DFT results

r²SCAN gives Sc3AsSe2 (Immm) a total magnetic moment per atom of 0.00 μB per atom.
r²SCAN predicts that ScPtAl (Pnma) has a calculated electronic band gap of 0.00 eV.
r²SCAN+U with the gap of HSE06, with independent particles predicts that Al2CrTi2O8 (Pc) has a film extinction coefficient at 193 nm of 0.84 and a n (film, λ = 193 nm) of 2.29.
r²SCAN+rVV10 predicts that a LaMgSb2(110) slab (Pbcm) has a surface energy σ of 0.80 J/m².
Boltzmann equation in PET-MAD, on a structure that the potential relaxed and DFT didn't, with Au's mass set to 28 predicts that Au6HgSi22P6 (R-3) (temperature: 300, mass of: Au, mass: 28.0) has an average lattice thermal conductivity at 300 K from the Boltzmann transport equation (machine-learned potential, mass of one element changed) of 15.25 W/m·K, a lattice thermal conductivity along the most conductive direction at 300 K from the Boltzmann transport equation (machine-learned potential, atomic mass of one element changed) of 18.52 W/m·K, a smallest eigenvalue of κ_lat (MLIP, phonon BTE, T = 300 K, one element's mass altered) of 13.62 W/m·K, a ratio of κ_ph along the most conductive direction to that along the least conductive at 300 K with one element assigned a different mass (Boltzmann transport, ML force field) of 1.36, a MLIP-BTE mean phonon thermal conductivity κ_ph at 300 K with no isotopic disorder and the atomic mass of one element replaced of 15.46 W/m·K and an average fractional linewidth Γ/ω at T = 300 K from the ML-potential phonon BTE with a fictitious mass for one atomic species of 0.70 %.
phonons alone in r²SCAN, at 300 K gives SmNiH4 (Cmcm) a r2SCAN electron mean free path at 300 K of 5.9 nm.
HSE gives RbNbSe3 (P212121) a calculated electronic band gap of 0.97 eV.
r²SCAN+U+rVV10 predicts that VBrF2 (C2/m) has a ρ of 3.89 g/cm^3 and a signed distance to the hull of all other phases (positive above) of 30 meV atom⁻¹.
HSE predicts that ZnTaWN3 (R3m) (remark: without spin-orbit coupling) has a calculated electronic band gap of 0.16 eV.
r²SCAN gives Zr4O5N2 (Fmm2) a volume per atom of 12.1 Å3/atom.
r²SCAN gives LiTiB4 (P6/mmm) a ρ of 3.05 g/cm^3, a signed distance to the hull of all other phases (positive above) of 119 meV atom⁻¹, a cohesive energy per atom of 5.74 eV per atom and a DOS at the Fermi level of 0.18 per eV per atom.
r²SCAN gives YGaN2 (Fdd2) a volume per atom of 13.0 Å3/atom.